DFT results

crystal, symmetry, method, result
RaBe(PO4)F, "Cc, monoclinic", r2SCAN meta-GGA, average atomic basin volume of radium from Bader analysis 27.1 Å³; average atomic basin volume of beryllium from Bader analysis 1.3 Å³; average atomic basin volume of phosphorus from Bader analysis 2.7 Å³; average atomic basin volume of oxygen from Bader analysis 14.8 Å³; average atomic basin volume of fluorine from Bader analysis 14.0 Å³
V4ZnSnC2, P-6m2, r2SCAN meta-GGA, average atomic basin volume of vanadium from Bader analysis 9.8 Å³; average atomic basin volume of zinc from Bader analysis 18.2 Å³; average atomic basin volume of tin from Bader analysis 21.8 Å³; average atomic basin volume of carbon from Bader analysis 11.1 Å³
rock-salt RbI, Fm-3m, r2SCAN+rVV10, average atomic basin volume of rubidium from Bader analysis 30.8 Å³; average atomic basin volume of iodine from Bader analysis 64.5 Å³
KMnHP3O10, "C2/c, monoclinic", r2SCAN+U, average atomic basin volume of potassium from Bader analysis 22.1 Å³; average atomic basin volume of manganese from Bader analysis 7.7 Å³; average atomic basin volume of hydrogen from Bader analysis 1.1 Å³; average atomic basin volume of phosphorus from Bader analysis 2.9 Å³; average atomic basin volume of oxygen from Bader analysis 16.9 Å³
C18H32N8O2, "P-1, triclinic", r2SCAN+rVV10, average atomic basin volume of carbon from Bader analysis 8.6 Å³; average atomic basin volume of hydrogen from Bader analysis 6.1 Å³; average atomic basin volume of oxygen from Bader analysis 18.4 Å³; average atomic basin volume of nitrogen from Bader analysis 13.1 Å³
CaBeO2, "P3121, trigonal", r2SCAN meta-GGA, average atomic basin volume of calcium from Bader analysis 11.4 Å³; average atomic basin volume of beryllium from Bader analysis 1.4 Å³; average atomic basin volume of oxygen from Bader analysis 14.6 Å³
Ti4RhC2Se, "P-6m2, hexagonal", r2SCAN meta-GGA, average atomic basin volume of titanium from Bader analysis 8.9 Å³; average atomic basin volume of rhodium from Bader analysis 21.6 Å³; average atomic basin volume of carbon from Bader analysis 13.3 Å³; average atomic basin volume of selenium from Bader analysis 20.2 Å³
RhPS, "P213, cubic", r2SCAN meta-GGA, average atomic basin volume of rhodium from Bader analysis 14.6 Å³; average atomic basin volume of phosphorus from Bader analysis 14.2 Å³; average atomic basin volume of sulfur from Bader analysis 16.6 Å³
La2Co3IrSi4, "P-4m2, tetragonal", r2SCAN meta-GGA, average atomic basin volume of lanthanum from Bader analysis 20.0 Å³; average atomic basin volume of cobalt from Bader analysis 13.8 Å³; average atomic basin volume of iridium from Bader analysis 23.1 Å³; average atomic basin volume of silicon from Bader analysis 15.2 Å³
CsMgPuF6, "Imma, orthorhombic", r2SCAN+U, average atomic basin volume of cesium from Bader analysis 35.1 Å³; average atomic basin volume of magnesium from Bader analysis 4.5 Å³; average atomic basin volume of plutonium from Bader analysis 18.5 Å³; average atomic basin volume of fluorine from Bader analysis 15.5 Å³
La2AgAu2, "P4/mbm, tetragonal", r2SCAN meta-GGA, average atomic basin volume of lanthanum from Bader analysis 22.8 Å³; average atomic basin volume of silver from Bader analysis 28.5 Å³; average atomic basin volume of gold from Bader analysis 28.3 Å³
Ti2NiZn, "Pmma, orthorhombic", r2SCAN meta-GGA, average atomic basin volume of titanium from Bader analysis 11.2 Å³; average atomic basin volume of nickel from Bader analysis 17.2 Å³; average atomic basin volume of zinc from Bader analysis 18.1 Å³
Sc3Hg4Cd, R-3m, r2SCAN meta-GGA, average atomic basin volume of scandium from Bader analysis 12.1 Å³; average atomic basin volume of mercury from Bader analysis 28.3 Å³; average atomic basin volume of cadmium from Bader analysis 20.5 Å³
Cs3NaHg2Cl8, "P-3m1, trigonal", r2SCAN+rVV10, average atomic basin volume of cesium from Bader analysis 39.6 Å³; average atomic basin volume of sodium from Bader analysis 8.7 Å³; average atomic basin volume of mercury from Bader analysis 24.9 Å³; average atomic basin volume of chlorine from Bader analysis 35.0 Å³
NbV3Ga2, "C2/m, monoclinic", r2SCAN meta-GGA, average atomic basin volume of niobium from Bader analysis 16.4 Å³; average atomic basin volume of vanadium from Bader analysis 12.4 Å³; average atomic basin volume of gallium from Bader analysis 16.9 Å³
La4Sn2N, "P21/m, monoclinic", r2SCAN meta-GGA, average atomic basin volume of lanthanum from Bader analysis 27.0 Å³; average atomic basin volume of tin from Bader analysis 48.6 Å³; average atomic basin volume of nitrogen from Bader analysis 16.1 Å³